fluorine interfacial diffusion at the coincidence-lattice interface of Ir(111) against O-terminated SiO2 α-quartz (0001), 13:4 supercell match, relative rotation 13.9°, with the strain (-0.4% and -0.4%) applied to SiO2 by DFT (PBEsol) (remark: the same calculation in r2SCAN missed its lab check; an idealized interface) => migration energy of the substitutional fluorine–iridium vacancy complex along [-101] 3.31 eV, migration energy of the substitutional fluorine–iridium vacancy complex along [1-21] 3.31 eV